Simulation summary

According to PBEsol+SOC, Ag5Ca [P6/mmm] has a D(E) averaged from about 0.2 eV below to about 0.2 eV above E_F of 0.392 states/eV per atom. At the r2SCAN level, SrCaPt3Zn [R3m] (+1.5% uniaxial strain along [1-100], other dimensions held) shows a D(E) averaged from about 0.2 eV below to about 0.2 eV above E_F of 0.283 states/eV per atom, an energy relative to the unstrained structure of 2.591 meV/atom and a σ_uniaxial (tensile > 0) of 2.814 GPa. At the MS-PBEl level, Mo2WTaAs4 [Pmm2] (lattice fixed to that of TaWMo2P4) shows a D(E) averaged from about 0.2 eV below to about 0.2 eV above E_F of 0.436 states/eV per atom. At the rVV10 level, SnPtS2Te2 [P3m1] (+1% biaxial strain in the (0001) plane) (remark: doubtful: it relaxed to a cell whose proportions differ from the given one's by over 8%) shows a D(E) averaged from about 0.2 eV below to about 0.2 eV above E_F of 0.415 states/eV per atom, an energy relative to the unstrained structure of 1.194 meV/atom and a mean in-plane stress (negative in compression) of 0.843 GPa. According to MN15-L, VTiS3Se [Cm] has a D(E) averaged from about 0.2 eV below to about 0.2 eV above E_F of 0.347 states/eV per atom, a spin polarization P close to the Fermi level of 82.66 % and a largest local magnetic moment (spin contribution) of 1.478 μ_B. At the HISS level, ZnAgAu2 [P4/mmm] (pressurized to 16 GPa) shows a D(E) averaged from about 0.2 eV below to about 0.2 eV above E_F of 0.228 states/eV per atom and a mean carrier speed at the Fermi energy of 12.02 10⁵ m/s. According to PBEsol, TiMoAuAl [Pmmm] has a D(E) averaged from about 0.2 eV below to about 0.2 eV above E_F of 0.673 states/eV per atom, a mean carrier speed at the Fermi energy of 3.104 10⁵ m/s, a G_VRH of 74.18 GPa, a Hill-averaged Young's modulus of 195.9 GPa, an isotropically averaged Drude plasma energy of 3.896 eV and a (ρλ)_avg over directions of 13.60 10⁻¹⁶ Ω m². At the PBEsol level, Ga3Y4In [P4/mmm] shows a D(E) averaged from about 0.2 eV below to about 0.2 eV above E_F of 0.444 states/eV per atom, a G_VRH of 31.68 GPa, a Hill-averaged Young's modulus of 82.44 GPa, an elastic modulus C11 of 127.8 GPa, an elastic modulus C12 of 19.06 GPa and an elastic modulus C13 of 60.14 GPa. At the vdW-DF2 level, SnVHfS6 [R3] shows a D(E) averaged from about 0.2 eV below to about 0.2 eV above E_F of 0.317 states/eV per atom. According to LDA, GaZn3 [R-3m] has a D(E) averaged from about 0.2 eV below to about 0.2 eV above E_F of 0.279 states/eV per atom and a mean carrier speed at the Fermi energy of 11.54 10⁵ m/s. At the r2SCAN+rVV10 level, WZrSe2Te2 [P2/m] shows a D(E) averaged from about 0.2 eV below to about 0.2 eV above E_F of 0.538 states/eV per atom. According to MS0, ZnTi2N [P63/mmc] (uniaxial strain ε = -2.4% along [1-100]) has a D(E) averaged from about 0.2 eV below to about 0.2 eV above E_F of 0.530 states/eV per atom. According to WC, AlHfTi6 [P-6m2] ((0001) in-plane biaxial strain of +1%) has a D(E) averaged from about 0.2 eV below to about 0.2 eV above E_F of 0.920 states/eV per atom, an energy relative to the unstrained structure of 2.281 meV/atom and a mean in-plane stress (negative in compression) of 2.034 GPa. At the r2SCAN level, W3Mo [P4/nmm] (on the lattice of Ta3Mo) (remark: doubtful) shows a D(E) averaged from about 0.2 eV below to about 0.2 eV above E_F of 0.443 states/eV per atom. According to PBEsol, CuAgRhTa [F-43m] (lattice fixed to that of TaRhCoCu) has a D(E) averaged from about 0.2 eV below to about 0.2 eV above E_F of 0.837 states/eV per atom and a mean carrier speed at the Fermi energy of 2.850 10⁵ m/s. At the optB88-vdW level, L21 AlNi2V shows a D(E) averaged from about 0.2 eV below to about 0.2 eV above E_F of 0.957 states/eV per atom and a mean carrier speed at the Fermi energy of 2.296 10⁵ m/s. At the revTPSS level, Al2ZnHf [P4/mmm] shows a D(E) averaged from about 0.2 eV below to about 0.2 eV above E_F of 0.252 states/eV per atom and a mean carrier speed at the Fermi energy of 8.294 10⁵ m/s. According to r2SCAN, Si2GeAl [Cm] (lattice fixed to that of Si2GeSn) has a D(E) averaged from about 0.2 eV below to about 0.2 eV above E_F of 0.346 states/eV per atom, a mean carrier speed at the Fermi energy of 7.794 10⁵ m/s, an isotropically averaged Drude plasma energy of 6.146 eV and a (ρλ)_avg over directions of 12.41 10⁻¹⁶ Ω m². At the HSE06 level, Pd2Pt [P-3m1] shows a D(E) averaged from about 0.2 eV below to about 0.2 eV above E_F of 1.268 states/eV per atom and a mean carrier speed at the Fermi energy of 3.991 10⁵ m/s. At the rev-vdW-DF2 level, W2Pd2TiHf [Imm2] (uniaxial strain ε = +1.5% along [010]) shows a D(E) averaged from about 0.2 eV below to about 0.2 eV above E_F of 1.127 states/eV per atom, an energy relative to the unstrained structure of 3.161 meV/atom and a σ_uniaxial (tensile > 0) of 3.603 GPa. According to r2SCAN, TaTi3N [Pm-3m] has a D(E) averaged from about 0.2 eV below to about 0.2 eV above E_F of 0.510 states/eV per atom, a G_VRH of 97.11 GPa, a Hill-averaged Young's modulus of 248.5 GPa, an elastic modulus C11 of 284.4 GPa, an elastic modulus C12 of 139.5 GPa and an elastic modulus C44 of 118.2 GPa. At the r2SCAN level, RhSc2Mg3 [P4/mmm] (remark: doubtful) shows a D(E) averaged from about 0.2 eV below to about 0.2 eV above E_F of 0.470 states/eV per atom. At the PBEsol level, Al2Ga2YLa [P-3m1] shows a D(E) averaged from about 0.2 eV below to about 0.2 eV above E_F of 0.669 states/eV per atom, a G_VRH of 50.29 GPa, a Hill-averaged Young's modulus of 121.9 GPa, an elastic modulus C11 of 168.1 GPa, an elastic modulus C12 of 42.21 GPa and an elastic modulus C13 of 48.31 GPa. At the HSE06 level, PbSnCd2As4 [I-42m] shows a D(E) averaged from about 0.2 eV below to about 0.2 eV above E_F of 0.042 states/eV per atom. According to HSE06, In4N2PAs [Pm] (shear strain of +6.75% between the [010] and [001] directions) has a D(E) averaged from about 0.2 eV below to about 0.2 eV above E_F of 0.085 states/eV per atom, an energy relative to the unstrained structure of 9.638 meV/atom and a σ_shear of 2.321 GPa. According to TPSS, AgCuScY [P4mm] (lattice fixed to that of YScAuAg) has a D(E) averaged from about 0.2 eV below to about 0.2 eV above E_F of 0.763 states/eV per atom and a mean carrier speed at the Fermi energy of 3.838 10⁵ m/s. At the r2SCAN level, CuCa2O3 [Immm] (uniaxial strain ε = -2% along [100]) shows a D(E) averaged from about 0.2 eV below to about 0.2 eV above E_F of 0.115 states/eV per atom, an energy relative to the unstrained structure of 2.887 meV/atom and a σ_uniaxial (tensile > 0) of -3.800 GPa. According to vdW-DF, Sc2TeS [R3m] (-1% biaxial strain in the (11-20) plane) (remark: doubtful: the average over energy may be far from the value at the Fermi level itself, and can even change the other way) has a D(E) averaged from about 0.2 eV below to about 0.2 eV above E_F of 0.275 states/eV per atom. According to r2SCAN, CrZr5 [Cmmm] has a D(E) averaged from about 0.2 eV below to about 0.2 eV above E_F of 1.186 states/eV per atom, a spin polarization P close to the Fermi level of -12.96 % and a largest local magnetic moment (spin contribution) of 3.365 μ_B. According to PBEsol, rutile WO2 [P42/mnm] (+1% biaxial strain in the (100) plane, other dimensions held) has a D(E) averaged from about 0.2 eV below to about 0.2 eV above E_F of 0.264 states/eV per atom, an isotropically averaged Drude plasma energy of 4.189 eV, a (ρλ)_avg over directions of 15.97 10⁻¹⁶ Ω m², an energy relative to the unstrained structure of 4.503 meV/atom and a mean in-plane stress (negative in compression) of 6.423 GPa. According to LDA, AgCdSeF [P4/nmm] (on the lattice of AgPbSeF) has a D(E) averaged from about 0.2 eV below to about 0.2 eV above E_F of 0.175 states/eV per atom. At the r2SCAN+D3(BJ) level, AlCuMg [Cmcm] shows a D(E) averaged from about 0.2 eV below to about 0.2 eV above E_F of 0.264 states/eV per atom.